When cubic Li-Ta-Ir-Al compound LiTaIrAl (F-43m, No. 216) (ε<sub>biax</sub> = +3% in the (001) plane) is calculated with HLE17, the calculated minimum direct energy gap is 0.678 eV. When monoclinic Hf<sub>2</sub>AsTe<sub>2</sub> (C2/m, No. 12) is calculated with r²SCAN+D3(BJ), the average DOS within approximately ±0.4 eV of the Fermi level is 0.303 states/eV per atom and the highest Γ-point phonon frequency of the simulation cell is 233.4 cm-1. We ran r2SCAN meta-GGA on orthorhombic Ga<sub>2</sub>Al<sub>3</sub>Sb<sub>3</sub>As<sub>2</sub> (Imm2, No. 44) and found that its calculated band-gap energy is 1.10 eV. When tetragonal Ca-Y-Au compound CaY<sub>2</sub>Au<sub>3</sub> (P4/mmm, No. 123) is calculated with DFT (PBEsol), the heat of formation is -0.83 eV per atom. We ran DFT (PBEsol) on monoclinic Sc-Co-Cd-In compound Sc<sub>3</sub>Co<sub>6</sub>CdIn<sub>2</sub> (C2/m, No. 12) and found that its lowest ω<sub>opt</sub>(Γ) (< 0 if imaginary) is 73.71 cm-1. When tetragonal Ag-Cu compound Ag<sub>2</sub>Cu (I4/mmm, No. 139) is calculated with SevenNet-l3i5 (machine-learned potential) (remark: without LO-TO splitting), the highest-frequency Γ mode without LO–TO splitting is 170 cm-1. We ran GW (G₀W₀@PBE) on rhombohedral HfSi<sub>5</sub>C<sub>6</sub> (R3, No. 146) (ε<sub>biax</sub> = -1.5% in the (0001) plane) and found that its calculated minimum direct energy gap is 2.835 eV. When rhombohedral magnesium zinc oxide Mg<sub>2</sub>Zn<sub>3</sub>O<sub>5</sub> (R3m, No. 160) is calculated with rigid-ion Morse (force field), the VRH shear modulus G is 34.54 GPa, the VRH-averaged elastic modulus E is 95.67 GPa, the elastic stiffness coefficient c<sub>11</sub> is 207.4 GPa, the elastic stiffness coefficient c<sub>12</sub> is 112.8 GPa, the elastic stiffness coefficient c<sub>13</sub> is 95.43 GPa and the elastic stiffness coefficient c<sub>33</sub> is 224.2 GPa. We ran PBEsol0+SOC on rhombohedral CsSbSTe (R3m, No. 160) and found that its lowest ω<sub>opt</sub>(Γ) (< 0 if imaginary) is -25.63 cm-1. When TiNi5 (Cmmm) is calculated with r2SCAN meta-GGA, the lowest ω<sub>opt</sub>(Γ) (< 0 if imaginary) is 184.9 cm-1. When trigonal Sn<sub>3</sub>Ge<sub>2</sub>Se<sub>10</sub> (P-3m1, No. 164) is calculated with rVV10, the unit-cell parameter a is 3.906 Å, the mass density is 5.625 g/cm³ and the mean NN distance is 2.747 Å. When hcp Al (P63/mmc) is calculated with EAM (force field) (remark: without LO-TO splitting), the highest-frequency Γ mode without LO–TO splitting is 290 cm-1. We ran DFT-LDA on YAgAs (P63/mmc) and found that its heat of formation is -0.76 eV per atom. We ran DFT (PBEsol) on CaBi2S4 (Cmcm) and found that its lowest ω<sub>opt</sub>(Γ) (< 0 if imaginary) is -63.23 cm-1. When Pb3SnS2Se2 (Cmmm) is calculated with r2SCAN meta-GGA, the lowest ω<sub>opt</sub>(Γ) (< 0 if imaginary) is -98.65 cm-1. We ran HSE06 hybrid DFT on Ti2MoWGe4Si4 (C222) and found that its average DOS within approximately ±0.4 eV of the Fermi level is 0.231 states/eV per atom, its VRH shear modulus G is 117.6 GPa, its VRH-averaged elastic modulus E is 284.1 GPa, its highest Γ-point phonon frequency of the simulation cell is 412.1 cm-1, its excess enthalpy over a mechanical mixture of F222 TiWGe<sub>2</sub>Si<sub>2</sub> and F222 TiMoGe<sub>2</sub>Si<sub>2</sub> is -0.154 meV per atom and its VRH Poisson's ratio is 0.208. When trigonal zinc mercury telluride ZnHgTe<sub>2</sub> (P3m1, No. 156) (ε<sub>biax</sub> = -3% in the (11-20) plane) is calculated with Stillinger-Weber (force field), the volume per atom is 29.9 Å^3/atom. When rhombohedral magnesium cadmium sulfide MgCd<sub>4</sub>S<sub>5</sub> (R3m, No. 160) (ε<sub>biax</sub> = -1.2% in the (11-20) plane) is calculated with PET-MAD-S 1.6 (machine-learned potential), the lowest ω<sub>opt</sub>(Γ) (< 0 if imaginary) is 27.90 cm-1. When orthorhombic bismuth metasilicate (Cmc2<sub>1</sub>, No. 36) (uniaxial strain ε = -1% along [100]) is calculated with DFT (PBEsol) (remark: without LO-TO splitting), the highest-frequency Γ mode without LO–TO splitting is 1004 cm-1. When 3R-MoSe2 (R3m) (+2.4% biaxial strain in the (0001) plane) is calculated with PBEsol on HSE06 bands + spin-orbit coupling (remark: doubtful: the differences between the cells may be largely numerical noise or rounding), the mobility of holes along the normal to the strained plane at T = 300 K is 103.8 cm2/V·s. When monoclinic indium aluminum nitride In<sub>5</sub>Al<sub>3</sub>N<sub>8</sub> (Cm, No. 8) is calculated with r²SCAN+rVV10, the heat of formation is -0.64 eV per atom. When tetragonal In<sub>3</sub>P<sub>2</sub>As (P-4m2, No. 115) is calculated with GFN1-xTB (tight binding), the elastic stiffness coefficient c<sub>44</sub> is 24.26 GPa, the VRH Poisson's ratio is 0.359, the H<sub>V</sub> (empirical estimate) is 2.941 GPa, the polycrystalline longitudinal elastic wave velocity v<sub>l</sub> is 4.238 km s⁻¹, the transverse elastic wave velocity in the polycrystal is 1.988 km s⁻¹ and the θ<sub>D</sub> from elastic constants is 222.0 K. When tetragonal Rh-Ni compound Rh<sub>5</sub>Ni (P4/mmm, No. 123) is calculated with DFT (PBEsol) (remark: without LO-TO splitting), the highest-frequency Γ mode without LO–TO splitting is 259 cm-1. We ran DFT (PBEsol) on orthorhombic silver indium antimonide AgInSb (Fmmm, No. 69) and found that its average DOS within approximately ±0.2 eV of the Fermi level is 0.426 states/eV per atom, its ħω_p (directional average) is 6.987 eV and its orientation-averaged ρλ product is 10.44 10⁻¹⁶ Ω m².